an O vacancy with added F near the interface of SiO2 on Si0.75Ge0.25(001) strained to Si, 0.3 Å into the Si0.75Ge0.25 from interface 1
functional: HISS
remark: one site in one model; the same calculation in HSE06 missed its lab check
thermodynamic charge transition level ε(+1/-1) referenced to the Si0.75Ge0.25 valence band maximum: 0.97 eV